Relaxed structures from a DFT study of the reaction Rh(CH2CHCHCH2)(Cp)* → Rh(cyclo[CCHCHCHCH])(CH2CHCHCH2)* + H* on Rh(211) precovered with 1.7 (Cp) per nm²

They can include metastable forms and reference structures, such as a clean host or a free molecule. Learned potentials proposed many of the starting structures, and made any amorphous part.

A slab (C15H15Rh120), relaxed in rev-vdW-DF2 with the first 60 atoms held:
150
Lattice="13.4753 0 0 -2.6951 13.2031 0 0 0 25" pbc="T T F"
Rh 6.738 0 6
Rh -0.27 1.32 6
Rh 6.199 2.641 6
Rh -0.808 3.961 6
Rh 5.66 5.281 6
Rh -1.347 6.601 6
Rh 5.121 7.922 6
Rh -1.887 9.242 6
Rh 4.582 10.562 6
Rh -2.426 11.883 6
Rh 2.156 0.44 6.778
Rh 8.624 1.76 6.778
Rh 1.617 3.081 6.778
Rh 8.085 4.401 6.778
Rh 1.078 5.721 6.778
Rh 7.546 7.042 6.778
Rh 0.539 8.362 6.778
Rh 7.007 9.682 6.778
Rh 0 11.002 6.778
Rh 6.468 12.323 6.778
Rh 11.05 0.88 7.556
Rh 4.043 2.2 7.556
Rh 10.511 3.521 7.556
Rh 3.504 4.841 7.556
Rh 9.972 6.161 7.556
Rh 2.965 7.482 7.556
Rh 9.433 8.802 7.556
Rh 2.426 10.122 7.556
Rh 8.894 11.443 7.556
Rh 1.887 12.763 7.556
Rh 0 0 8.334
Rh 6.468 1.32 8.334
Rh -0.539 2.641 8.334
Rh 5.929 3.961 8.334
Rh -1.078 5.281 8.334
Rh 5.39 6.601 8.334
Rh -1.617 7.922 8.334
Rh 4.851 9.242 8.334
Rh -2.156 10.562 8.334
Rh 4.312 11.883 8.334
Rh 8.894 0.44 9.112
Rh 1.887 1.76 9.112
Rh 8.355 3.081 9.112
Rh 1.347 4.401 9.112
Rh 7.816 5.721 9.112
Rh 0.808 7.042 9.112
Rh 7.277 8.362 9.112
Rh 0.27 9.682 9.112
Rh 6.738 11.002 9.112
Rh -0.269 12.323 9.112
Rh 4.312 0.88 9.89
Rh 10.78 2.2 9.89
Rh 3.773 3.521 9.89
Rh 10.241 4.841 9.89
Rh 3.234 6.161 9.89
Rh 9.702 7.482 9.89
Rh 2.695 8.802 9.89
Rh 9.163 10.122 9.89
Rh 2.156 11.443 9.89
Rh 8.624 12.763 9.89
Rh 12.656 3.958 10.65
Rh 12.108 6.599 10.649
Rh 11.582 9.248 10.644
Rh -2.426 11.881 10.643
Rh 13.189 1.313 10.659
Rh 6.186 2.635 10.662
Rh 5.645 5.279 10.653
Rh 5.101 7.926 10.666
Rh 4.566 10.555 10.671
Rh 4.031 13.199 10.661
Rh 2.136 0.424 11.414
Rh 8.603 1.77 11.42
Rh 1.599 3.063 11.391
Rh 8.059 4.377 11.428
Rh 1.054 5.717 11.388
Rh 7.512 7.044 11.431
Rh 0.508 8.366 11.395
Rh 6.977 9.677 11.423
Rh -0.023 11.01 11.419
Rh 6.452 12.309 11.425
Rh 11.041 0.905 12.191
Rh 4.05 2.18 12.198
Rh 10.511 3.519 12.175
Rh 3.503 4.83 12.175
Rh 9.965 6.139 12.178
Rh 2.958 7.488 12.181
Rh 9.421 8.791 12.169
Rh 2.419 10.142 12.206
Rh 8.883 11.449 12.171
Rh 1.887 12.767 12.193
Rh 13.469 0.004 13.029
Rh 6.467 1.319 13.026
Rh 12.93 2.657 13.028
Rh 5.92 3.95 13.031
Rh 12.392 5.273 13.018
Rh 5.37 6.575 12.995
Rh 11.844 7.915 13.023
Rh 11.301 10.566 13.027
Rh 4.293 11.905 12.999
Rh 4.826 9.242 13.142
Rh 8.889 0.419 13.674
Rh 1.854 1.79 13.675
Rh 1.312 4.402 13.684
Rh 7.802 5.729 13.68
Rh 0.774 7.026 13.687
Rh 0.232 9.639 13.675
Rh -0.342 12.318 13.805
Rh 8.298 3.066 13.895
Rh 7.254 8.333 13.861
Rh 6.712 11.013 13.861
Rh 3.7 3.542 14.409
Rh 10.226 4.856 14.44
Rh 3.143 6.121 14.406
Rh 9.693 7.473 14.395
Rh 9.194 10.126 14.401
Rh 8.617 12.758 14.398
Rh 4.226 0.891 14.477
Rh 10.756 2.168 14.464
Rh 2.564 8.735 14.455
Rh 2.053 11.418 14.468
C 4.896 9.249 15.287
C 5.962 8.253 15.58
C 5.498 10.579 15.581
H 3.926 9.05 15.848
H 5.72 7.225 15.857
H 4.885 11.439 15.854
C 8.314 2.321 15.995
C 8.138 3.742 16.015
C 7.151 8.947 15.987
C 6.863 10.393 15.988
C -0.253 12.349 15.966
H 7.507 1.596 16.112
H 7.178 4.241 16.155
H -1.296 12.142 16.229
C 3.047 0.464 16.259
C 9.724 2.028 16.323
C 9.435 4.373 16.33
C 0.807 11.356 16.252
H 2.45 1.332 16.542
C 10.399 3.29 16.501
H 0.584 10.325 16.531
C 4.434 0.282 16.581
H 7.937 8.509 16.605
H 7.421 11.098 16.606
C 2.022 12.049 16.576
H 10.025 1.1 16.814
H 9.494 5.3 16.908
H 11.362 3.414 16.994
H 5.062 1.014 17.09
H 2.875 11.61 17.095
